First-principles data

an O vacancy near the interface of SiO2 on relaxed Si0.25Ge0.75(001) (0.3 Å into the amorphous SiO2 from interface 1, at a site bonded to 2 Si) was studied in HISS (remark: one site in one model; shallow levels aren't counted), where its lowest-energy charge state over the entire Si₀.₂₅Ge₀.₇₅ bandgap equals 0.00 e.